Simulation summary

- Ag$_2$CuSn (space group Amm2): hybrid DFT (HSE06) (remark: doubtful: it includes the strain energy of another functional's geometry) formation energy per atom 0.1 eV atom⁻¹
- SrScCuTe$_3$ (space group Cmcm), lattice fixed to that of BaScCuTe$_3$: hybrid DFT (HSE06) calculated lowest direct bandgap 1.268 eV
- Ta$_3$W$_4$Mo (space group Pmm2): WC DOS within ~0.2 eV of E$_F$ 0.825 states/eV per atom
- AlB$_2$As$_2$Sb (space group Imm2): PET-OMAD-S (machine-learned potential) softest optical mode frequency at q = 0 (negative if unstable) 90.94 cm⁻¹
- CdInGaSe$_2$Te$_2$ (space group C2), -1.2% uniaxial strain parallel to [001]: hybrid DFT (HSE06) calculated E$_{gap}$ 1.8 eV
- Zn$_6$S$_3$SeTe$_2$ (space group P3m1): PET-OMAD-S (machine-learned potential) formation energy per atom -0.6 eV atom⁻¹
- L12 Pt3Sn (space group Pm-3m), -1% biaxial strain in the (001) plane: hybrid DFT (HSE06) softest optical mode frequency at q = 0 (negative if unstable) 94.01 cm⁻¹
- B3 MgSe: hybrid DFT (HSE06) (remark: without LO-TO splitting) ω$_{max}$(Γ) 272 cm⁻¹
- ordered Zn$_{0.5}$Hg$_{0.5}$S (space group Pmn2$_1$): DFT-PBEsol longitudinal wave velocity of the polycrystalline aggregate 3.575 km s⁻¹, shear sound speed (polycrystalline) 1.636 km s⁻¹, Debye temperature from elastic constants 192.5 K
- CdI2-type HfS$_2$, -0.75% uniaxial strain parallel to [11$\bar{2}$0]: r²SCAN+D3(BJ) mean strain normal to the load axis 0.135 %
- BaLa2Ru (space group R3m): DFT-PBEsol softest optical mode frequency at q = 0 (negative if unstable) 27.70 cm⁻¹
- B$_7$N$_5$P$_2$ (space group I$\bar{4}$m2), at p = 10 GPa: PET-OMat-S+D3(BJ) (machine-learned potential) atomic volume 7 Å^3/atom
- SrPtAs$_2$ (space group P2/m): optB88-vdW DOS within ~0.2 eV of E$_F$ 0.121 states/eV per atom
- VB$_3$ (space group R$\bar{3}$m): hybrid DFT (HSE06) bulk modulus 255 GPa
- Rb$_2$KTeH (space group P4/mmm): hybrid DFT (HSE06) formation energy per atom -0.7 eV atom⁻¹
- ordered PtTa$_{0.75}$Nb$_{0.25}$ (space group I4/mmm): PET-MAD-S 1.6 (machine-learned potential) elastic constant C$_{44}$ 130.5 GPa, Poisson's ratio (Voigt–Reuss–Hill average) 0.286, longitudinal wave velocity of the polycrystalline aggregate 4.596 km s⁻¹, shear sound speed (polycrystalline) 2.517 km s⁻¹, Debye temperature from elastic constants 330.4 K